Mg3BeGa8Te16 [P-4]; r²SCAN; G-modulus: 19 GPa; modulus of elasticity: 47 GPa
Na2Dy2Cu4Sc2S9 [C2/m]; r²SCAN; G-modulus: 33 GPa; modulus of elasticity: 84 GPa
CuAu-ordered Ga2SbAs; r2SCAN+rVV10; G-modulus: 40 GPa; modulus of elasticity: 99 GPa
Be4SeS3 [Pmn21]; r²SCAN; G-modulus: 65 GPa; modulus of elasticity: 159 GPa
CoRh2Zn [P4/mmm]; r²SCAN; G-modulus: 85 GPa; modulus of elasticity: 224 GPa
Sc2Hf2ZrN5 [I4/mmm]; r²SCAN; G-modulus: 180 GPa; modulus of elasticity: 436 GPa
Ta2Se [P4/nmm]; r²SCAN; G-modulus: 36 GPa; modulus of elasticity: 91 GPa
Fe9Co2Cu [P4/mmm]; r²SCAN; G-modulus: 73 GPa; modulus of elasticity: 192 GPa
TiPtSi [F-43m]; r2SCAN+rVV10; G-modulus: 78 GPa; modulus of elasticity: 206 GPa
LaCuO3 [R-3c]; r2SCAN+U; G-modulus: 71 GPa; modulus of elasticity: 187 GPa
CoRh4Pd2 [R-3m]; GGA-PBEsol; G-modulus: 118 GPa; modulus of elasticity: 306 GPa
NbWB [Cmcm]; r²SCAN; G-modulus: 182 GPa; modulus of elasticity: 452 GPa